DFT results

In experiments on bulk SiC (3C, F-43m), the smallest direct gap is 6.0 eV (298 K). PBEsol predicts that the (110) facet of 3C-silicon carbide (slab thickness 10.8 Å, H-passivated) has a calculated minimum direct band gap of 1.780 eV.
PBE predicts that HfZr5N6 (C2/m) has a N(E) within ~0.4 eV of EF of 0.320 states/eV per atom.
r2SCAN gives PbSiGe2 (P-4m2) a N(E) within ~0.4 eV of EF of 0.084 states/eV per atom.
MACE-MPA-0 (machine-learned potential) predicts that Ge incorporated on the Si sublattice (7-fold site) in TiNiSi4 (R-3m) (on 1 of 16 sublattice sites) has a substitutional energy of 0.27 eV.
PBEsol gives Bi incorporated on the Ti sublattice in a sheet of ZrTiP2Cl2 (on 1 of 6 sublattice sites) a substitutional energy of 2.87 eV.
PBE0@PBE gives the (100) facet of SnSi2Ge3 (I-4m2) (slab thickness 4.1 Å, H-passivated) a calculated minimum direct band gap of 2.854 eV.
PBEsol predicts that the (10-10) facet of PdCrSb2 (P-3m1) (d_slab = 14.1 Å) has a calculated energy gap of 0.00 eV.
PBE gives YNbSi4 (Amm2) a N(E) within ~0.4 eV of EF of 0.271 states/eV per atom.